DFT results

crystal  space group  theory  result
monoclinic Mn-Ni-Ga compound MnNi4Ga  C2/m, no. 12  r2SCAN  plasma frequency 3.27 eV; rms Fermi velocity 2.67 ×10⁵ m/s; resistivity times mean free path 13.1 ×10⁻¹⁶ Ω m²; lowest plasma frequency 2.31 eV; highest plasma frequency 3.76 eV; resistivity times mean free path along best axis 10.0 ×10⁻¹⁶ Ω m²
triclinic CsCrUS4 (cesium chromium uranium sulfide)  P-1, no. 2  HSE06  computed band gap 1.60 eV
monoclinic Ge2 S6 Sn1  C2/c, no. 15  r2SCAN+rVV10  elastic constant (C11) 50.1 GPa; elastic constant (C12) 19.4 GPa; elastic constant (C13) 15.3 GPa; elastic constant (C22) 31.6 GPa; elastic constant (C23) 20.8 GPa; elastic constant (C33) 42.2 GPa
orthorhombic Sr-Ni-Cu-Al compound Sr2NiCuAl4  Amm2, no. 38  r2SCAN  resistivity times mean free path along worst axis 20.9 ×10⁻¹⁶ Ω m²